Calculated properties

When Rb2Na2MgCd3Bi4 in Fmm2 is calculated with LDA (remark: doubtful: it includes the strain energy of another functional's geometry), the E_f is -0.3 eV atom⁻¹.